OsRh3 [R-3m] / GGA-PBE / formation enthalpy 0.0 eV atom⁻¹
La3Ni3In3H [P3], no spin / r²SCAN / formation enthalpy -0.5 eV atom⁻¹